DFT results

At the rev-vdW-DF2 level, monoclinic ordered Mo0.5W0.5Te2 [C2/m] (+1.2% uniaxial strain along [010]) (remark: doubtful) shows an electron effective mass of 0.51 m_0.